| compound | symmetry | method | remark | highest optical phonon frequency at Γ [cm^-1] |
|---|---|---|---|---|
| Ag$_2$CuSbTe$_4$ | I$\bar{4}$2m, no. 121 | GGA-PBEsol | without LO-TO splitting | 179 |